Calculated properties

[LAK on r2SCAN geometries] a-In-Zn-O (cation ratio In:Zn = 2:1), O atom (bonded to 3 In and 1 Zn; 3.95 Å from the defect) at interstitial H (charge -1; as H on metal; nearest metals In at 1.8 Å, In at 2.1 Å, In at 2.4 Å, Zn at 3.0 Å and Zn at 3.1 Å) (remark: such values missed their lab check; a learned potential made the glass; usually not the lowest form at this charge): electric quadrupole coupling constant C_Q of the O-17 nucleus = -3.25 MHz
[DD-PBE0 on HSE06 geometries] baddeleyite (zirconium(IV) oxide), complex of a scandium-on-zirconium substitution and a germanium-on-zirconium substitution, charge 0, spin 1/2, about C1 symmetry, nucleus: Zr with 7 O at 2.04 to 2.33 Å, 2.17 Å from the atom with the most spin (remark: a lower, rearranged state exists): e²qQ/h (⁹¹Zr) = -36.8 MHz, Voronoi atomic spin population ρ = -0.017 electrons
[r2SCAN] InN (space group P63mc) with 1.39% Te occupancy of the N sites (4.5×10²⁰ Te atoms per cm³), periodic dopants in charge state q = 0, undoped lattice parameters from r2SCAN, w/o SOC (remark: not checked against measurements): Fermi energy measured from the bottom of the conduction band in the dopant-free host with as many added electrons and a uniform neutralizing background = 1.255 eV
[r2SCAN] initially bare cubic TaN(100), then modified (added O: 5.2 per nm²), recoil ejection of N from the surface, 0.77 nm² slab at 0 K, N launched along the outward normal from 0.81 Å below the top atom, 3 bonds to substrate Ta: mean d_N-Ta to the surface prior to the kick = 2.02 Å, atoms-in-molecules (AIM) charge on the kicked N before the impulse = -1.50 e, mean Bader charge ⟨q_Ta⟩ of its bonding partners before the recoil = 1.84 e
[HISS] bixbyite diindium trioxide, complex of an oxygen vacancy and a hafnium-on-indium substitution, indium site having 6 oxygen neighbours, mean distance 2.19 Å, excess of spin-up over spin-down worth 0 μB at charge +3 and 1 μB at charge +2 (remark: the pair isn't bound at some charges; from an extrapolated curve; such values missed their lab check): Franck–Condon shift dFC in charge state +2, from the geometry of charge state +3 = 0.86 eV, Huang–Rhys factor for lattice relaxation after the charge-state change +3 → +2, evaluated in charge state +2 = 34
[HSE06 on r2SCAN geometries] a-In-Zn-O (cation ratio In:Zn = 1:3), O atom (bonded to 1 In and 3 Zn at 1.87 to 2.23 Å), pristine, quenched model 7 (remark: such values missed their lab check; a learned potential made the glass; the sign means little, as η is near 1): electric quadrupole coupling constant C_Q of the O-17 nucleus = -2.76 MHz
[G0W0@ωB97X-D3(BJ)//ωB97X-D3(BJ)] gaseous SeMe(iPr), name: isopropyl(methyl)selenium: ionization energy of occupied level 1, counted from the highest, degenerate levels grouped = 8.2 eV, ionization energy of occupied level 2, counted from the highest, degenerate levels grouped = 10.5 eV, ionization energy of occupied level 3, counted from the highest, degenerate levels grouped = 11.6 eV, ionization energy of occupied level 4, counted from the highest, degenerate levels grouped = 12.6 eV, ionization energy of occupied level 5, counted from the highest, degenerate levels grouped = 14.0 eV, ionization energy of occupied level 6, counted from the highest, degenerate levels grouped = 14.7 eV
[r2SCAN] a-In-Zn-O (cation ratio In:Zn = 1:1), Zn atom (bonded to 3 O; to 4 O without the defect; 2.32 Å from the defect) at an O vacancy (charge 0; the missing O was bonded to 1 In and 2 Zn; nearest metals Zn at 1.7 Å, In at 1.8 Å, Zn at 2.3 Å, Zn at 3.4 Å and Zn at 3.5 Å) (remark: not checked against measurements; a learned potential made the glass; the structure isn't a minimum in HSE06; with the core hole its sign may differ): Zn 1s binding energy shift in the initial-state approximation, relative to the Zn mean in the pristine film = 0.96 eV, initial-state ΔBE(Zn 1s) vs. the same atom without the defect = 0.91 eV
[LAK ΔSCF on r2SCAN geometries] amorphous Ga-Zn oxide (Ga:Zn = 2:1), O atom (of a hydroxyl; neighbours Ga at 1.86 Å (which has 5 O), Ga at 1.93 Å (5 O); H at 0.994 Å; 0.99 Å from the defect) at interstitial H (charge -1; as a hydroxyl; nearest metals Ga at 2.4 Å, Ga at 2.4 Å, Ga at 2.7 Å, Zn at 2.8 Å and Ga at 3.1 Å) (remark: a learned potential made the glass; metals trap two of the electrons; includes a lasting rearrangement of the glass; without the cell's charged background, about 0.2 eV higher per unit of positive charge): core-electron binding energy shift ΔCEBE of O 1s from the O mean in the defect-free film = 1.29 eV
[transition-state theory on r2SCAN+rVV10] Al3O3N glass, reaction Al-O + NH3 → Al-NH2 + H-O of one molecule with one Al-O bond, for one typical Al–O bond of length 1.77 Å, Al bound to 3 O and 1 N, departing O bound to 3 Al, Al–O–Al angles of 112° and 114° to this bond (remark: not checked against measurements; a learned potential made the glass; other bonds change too; the search is unsure in glasses with a metal; includes the molecule's move from another atom, where it may react more easily; the attacked bond doesn't fully break; a higher saddle may lie on the way; no tunnelling or back reaction): decadic logarithm of the rate coefficient in s⁻¹ for a molecule in the site neighbouring the bond at 400 °C = -5.0, decadic logarithm of the rate coefficient in s⁻¹ for a molecule in the site neighbouring the bond at 900 °C = 2.9
[HSE06] theta-aluminum(III) oxide, complex of an oxygen vacancy and an oxygen vacancy, charge +1, spin 1/2, on the O site with 3 Al at a mean 1.83 Å and the O site with 3 Al at a mean 1.79 Å, about C1 symmetry, nucleus: Al with 5 O at 1.84 to 1.96 Å, 3.48 Å from the atom with the most spin (remark: this charge is never the stable one): ²⁷Al CQ = 8.53 MHz, EFG asymmetry parameter η = 0.23, Voronoi atomic spin population ρ = 0.139 electrons, spin-up minus spin-down s occupation in the atom's PAW sphere = 0.007 electrons, net p-electron spin within the atom's projector augmented-wave sphere = 0.015 electrons, d-orbital spin population in the atom's PAW sphere = 0.007 electrons
[harmonic transition-state theory on rev-vdW-DF2] elementary step CH3CCH* → CH3CC* + H* on the Al/Cu-terminated θ-CuAl2(101) surface (remark: this method missed its lab check on barriers): log10(k1/s⁻¹), forward step, T = 200 °C = -3.3, log10(k1/s⁻¹), forward step, T = 300 °C = -0.3, log10(k1/s⁻¹), forward step, T = 400 °C = 1.7, log10 of the reverse rate constant in s⁻¹ at 300 °C, per site at unit coverages = 4.8, log10 of the reactive sticking coefficient at 300 °C = -1.3
[r2SCAN+rVV10] one Al atom adsorbed on the Ir(111) slab with an applied equibiaxial tensile strain of 3% (remark: this method missed its lab check on metal adatoms; the program warned about an electronic state): adsorption energy relative to the free atom (negative = bound) = -5.126 eV
[harmonic transition-state theory on rev-vdW-DF2] reaction Rh(CH2CHCH2)(CO)2* → Rh(CO)2* + CH2CHCH2* on Si-terminated MnP-type RhSi(011) (axes b < a < c) precovered with 12.6 H per nm², simulation cell of 1.58 nm² in the surface plane (remark: this method missed its lab check on clean surfaces' barriers; the surface itself rearranges; the layer rearranges into a higher form than its reference, and a lower one may exist; only an estimate, as no saddle converged; may be too fast, as any rise to the separated fragments isn't counted): log10 of the reactive sticking coefficient at 300 °C, neglecting site blocking by the layer = 0.0
[rev-vdW-DF2] reaction HfH(cyclo[CCHCHCHCH])Cp(NH)Cl* → HfHCp(NH)Cl* + cyclo[CCHCHCHCH]* on Hf/N-terminated HfN(100) (remark: this method puts whole depositions too far uphill): reaction energy for separately adsorbed reactants and products = 0.59 eV
[LAK ΔSCF on r2SCAN geometries] a-In-Ga-O (cation ratio In:Ga = 2:1), O atom (neighbours Ga at 1.84 Å (which has 4 O), Ga at 1.89 Å (4 O), In at 2.18 Å (5 O); 3.05 Å from the defect) at an O vacancy holding one H (charge -1; as H on metal; the missing O was bonded to 1 In and 2 Ga; nearest metals In at 1.5 Å, Ga at 2.1 Å, Ga at 2.1 Å, In at 3.2 Å and Ga at 3.4 Å) (remark: not checked against measurements; a learned potential made the glass; the structure isn't a minimum in HSE06; it may ionize in a larger cell; metals trap two of the electrons, and in HSE06 such forms are almost never as stable as charge +1; without the cell's charged background, about 0.2 eV higher per unit of positive charge): core-electron binding energy shift ΔCEBE of O 1s from the O mean in the defect-free film = 0.54 eV
[rev-vdW-DF2//r2SCAN+rVV10] α-cristobalite SiO2(101) with 4.9 Q3 silanols (single Si-OH) per nm², reaction O-Co(iPr-amd)* + H2S → O-Co(SH)* + HiPr-amd (co-reactant's ligand exchange; following O-H* + Co(iPr-amd)2 → O-Co(iPr-amd)* + HiPr-amd; the grafted Co is bonded to one O and one OH of the surface; iPr-amd = N,N'-diisopropylacetamidinato), 1.63 nm² slab cell (remark: not checked against measurements; the reference surface isn't in its lowest form; the reference surface relaxed to a lower form): reactant adsorption energy (negative if bound) = -0.45 eV, reaction energy ΔE, separated reactants → separated products = 0.23 eV, reaction energy at the most stable site found, from separated reactants to separated products = 0.18 eV, product-complex energy relative to the separated reactants (products adsorbed, not yet desorbed) = -0.94 eV, energy cost of desorbing the gaseous product from the surface = 1.18 eV
[r2SCAN] GB diffusion of N in fcc Rh, Σ9 (114)[1-10] symmetric tilt boundary (remark: this method missed its lab check): interstitial N migration energy along [1-10] = 1.08 eV, interstitial N migration energy along [22-1] = 1.98 eV
[r2SCAN] diamond-cubic Ge [Fd-3m], C on Ge's site next to interstitial O, at the measured lattice, charge 0, Cs symmetry, atom: the defect's O, with 2 Ge as neighbours: Einstein frequency along the stiffest axis (all other atoms fixed) = 824 1/cm, second-highest vibrational wavenumber from the single-atom partial Hessian (all other atoms frozen) = 330 1/cm, lowest principal Einstein frequency of the atom with the rest of the lattice held fixed = 113 1/cm
[r2SCAN+rVV10] a free-standing (10-10) film of 4 cation layers cut from hexagonal (P-3m1) La2O3, indexed on a 3.9 × 3.9 × 6.1 Å cell, 2×1 cell, with 5 H2O taken up on each face per 48 Å² cell (remark: this method missed its lab check; the bare film is only metastable): reaction energy per H2O taken up by the bare film (negative if exothermic) = -1.663 eV
[HSE06] Hf substituting for Si near the interface of orthorhombic-phase Hf0.5Zr0.5O2(100) on amorphous SiO2, 6.0 Å into the amorphous SiO2 from interface 2, at a site bonded to 4 O, Fermi level at the VBM of orthorhombic Hf0.5Zr0.5O2, against hcp Hf and Si (remark: one site in one model; a hybrid's energy for a metal is a doubtful reference; not checked against measurements): formation energy of the 0 charge state = -0.28 eV
[ωB97M-V/SMD//B3LYP-D4] Si–N bond cleavage in the silicon nitride cluster model Si(NH2)(OH)2-N(SiH3)2 by two HF molecules in aqueous solution, associative reaction path, 1 M etchant as a preformed complex, 3 added explicit waters (remark: this method missed its lab check; probably overstates the barrier, as another protonated group would leave first; ωB97M-V's Si-N barriers are far below those from measured etch rates): gas-phase electronic component of the free-energy barrier at 25 °C = 0.6 kJ/mol, continuum solvation term of the activation Gibbs energy ΔG‡ at 25 °C = 39.5 kJ/mol, ΔZPE term of the free-energy barrier ΔG‡ at 25 °C = -9.2 kJ/mol, thermal enthalpy contribution to the Gibbs free energy of activation at 25 °C = -6.4 kJ/mol, −TΔ‡S (25 °C) = 14.6 kJ/mol
[r2SCAN with HSE06 band edges] Dy2O3 [Ia-3], interstitial Ru (remark: a lower state may be missing; less sure for a partly filled d or f shell; a charge may not be stable; an unsure finite-size correction; the carriers may be the host's own; the host's gap may be too narrow): (4+/5+) CTL above the VBM = 0.23 eV, (4+/5+) CTL below the CBM = 5.22 eV
[ωB97M-V/SMD//B3LYP-D4 with 12 explicit outer waters and a learned potential's vibrations] aqueous conversion of [Ce(C10H12N2O8)(OH)]²⁻ (capped trigonal prismatic, doublet, ligand bound by 2 amine N and 4 carboxyl O) to [Ce(C10H12N2O8)(OH)(H2O)]²⁻ (dodecahedral, doublet, ligand bound by 2 amine N and 4 carboxyl O), balanced by liquid water; ligand, in any protonation state: ethylenediaminetetraacetate (remark: not checked against measurements; unsure by about 10 kJ/mol): standard Gibbs free energy change at 25 °C = 11.0 kJ/mol